Calculated properties

rhombohedral Ga2CS (#160), -1% uniaxial strain along [0001] / DFT-PBE (remark: doubtful) / mean electronic relative permittivity: 8.273 / long-wavelength refractive index (mean over directions): 2.876